{"formula": "LaRu2As2", "sg": "I4/mmm", "xc": "DFT-PBEsol", "N(E) within ~0.2 eV of EF [states/eV per atom]": 0.512, "direction-averaged Drude plasma frequency [eV]": 3.865, "in-plane Drude plasma frequency [eV]": 2.870, "Drude plasma energy ħω_p along the c axis [eV]": 5.324, "ρ × λ (directional average) [10⁻¹⁶ Ω m²]": 16.20, "ρλ perpendicular to the c-axis [10⁻¹⁶ Ω m²]": 25.64}
{"formula": "Mg5Pd", "sg": "P4/mmm", "xc": "DFT-r2SCAN", "N(E) within ~0.2 eV of EF [states/eV per atom]": 0.309, "direction-averaged Drude plasma frequency [eV]": 6.595, "in-plane Drude plasma frequency [eV]": 6.493, "Drude plasma energy ħω_p along the c axis [eV]": 6.795, "ρ × λ (directional average) [10⁻¹⁶ Ω m²]": 12.58, "ρλ perpendicular to the c-axis [10⁻¹⁶ Ω m²]": 12.62}
{"formula": "V4InSnC2", "sg": "P-6m2", "xc": "DFT-PBEsol", "N(E) within ~0.2 eV of EF [states/eV per atom]": 0.714, "shear modulus (VRH average) [GPa]": 101.7, "VRH Young's modulus [GPa]": 254.5, "elastic stiffness coefficient c11 [GPa]": 299.2, "elastic stiffness coefficient c12 [GPa]": 94.20, "elastic stiffness coefficient c13 [GPa]": 114.2}
{"formula": "TiRh2Al3", "sg": "P4/mmm", "xc": "OFR2", "N(E) within ~0.2 eV of EF [states/eV per atom]": 0.419}
{"formula": "Mg2Zn3Al", "sg": "R-3m", "case": "+0.8% biaxial strain in the (0001) plane", "xc": "DFT-r2SCAN", "N(E) within ~0.2 eV of EF [states/eV per atom]": 0.311, "energy relative to the unstrained structure [meV/atom]": 0.843, "mean in-plane stress σ∥ (positive = tensile) [GPa]": 0.978}
{"formula": "SrMg2Zn2", "sg": "I4/mmm", "xc": "DFT-PBEsol", "N(E) within ~0.2 eV of EF [states/eV per atom]": 0.600, "direction-averaged Drude plasma frequency [eV]": 6.364, "in-plane Drude plasma frequency [eV]": 6.346, "Drude plasma energy ħω_p along the c axis [eV]": 6.402, "ρ × λ (directional average) [10⁻¹⁶ Ω m²]": 9.952, "ρλ perpendicular to the c-axis [10⁻¹⁶ Ω m²]": 9.650}
{"formula": "Mo2RuNi", "sg": "P4/mmm", "xc": "DFT-r2SCAN", "N(E) within ~0.2 eV of EF [states/eV per atom]": 0.597, "mean Fermi velocity ⟨vF⟩ [10⁵ m/s]": 5.355, "direction-averaged Drude plasma frequency [eV]": 6.484, "in-plane Drude plasma frequency [eV]": 6.448, "Drude plasma energy ħω_p along the c axis [eV]": 6.554, "ρ × λ (directional average) [10⁻¹⁶ Ω m²]": 7.391}
{"formula": "Nb2W3C2N3", "sg": "P3m1", "xc": "PBEsol+SOC", "N(E) within ~0.2 eV of EF [states/eV per atom]": 0.213}
{"formula": "CdSn3TeSSe2", "sg": "Amm2", "xc": "MGGAC", "N(E) within ~0.2 eV of EF [states/eV per atom]": 0.069}
{"formula": "NbMo4Si", "sg": "Amm2", "xc": "AM05", "N(E) within ~0.2 eV of EF [states/eV per atom]": 0.828}
{"formula": "HfCu2", "sg": "I4/mmm", "xc": "HISS+SOC", "N(E) within ~0.2 eV of EF [states/eV per atom]": 0.227, "mean Fermi velocity ⟨vF⟩ [10⁵ m/s]": 3.637}
{"formula": "WTiSi", "sg": "Pmmn", "xc": "mBEEF", "N(E) within ~0.2 eV of EF [states/eV per atom]": 0.517}
{"formula": "TiRhCuAl", "sg": "F-43m", "xc": "DFT-PBEsol", "N(E) within ~0.2 eV of EF [states/eV per atom]": 0.802, "mean Fermi velocity ⟨vF⟩ [10⁵ m/s]": 2.834, "shear modulus (VRH average) [GPa]": 55.40, "VRH Young's modulus [GPa]": 150.6, "elastic stiffness coefficient c11 [GPa]": 211.7, "elastic stiffness coefficient c12 [GPa]": 162.2}
{"formula": "Ba2ScZrO6", "sg": "Fm-3m", "xc": "DFT-r2SCAN", "N(E) within ~0.2 eV of EF [states/eV per atom]": 0.696, "shear modulus (VRH average) [GPa]": 80.06, "VRH Young's modulus [GPa]": 202.2, "VRH Poisson's ratio": 0.263, "longitudinal wave speed cL in a polycrystal [km s⁻¹]": 6.608, "polycrystalline transverse sound velocity [km s⁻¹]": 3.748}
{"formula": "Zr3Ti3Sn2Si", "sg": "P-62m", "xc": "mBEEF", "N(E) within ~0.2 eV of EF [states/eV per atom]": 0.526}
{"formula": "Ti3AuAl2", "sg": "P4/mmm", "xc": "HSE12", "N(E) within ~0.2 eV of EF [states/eV per atom]": 0.559}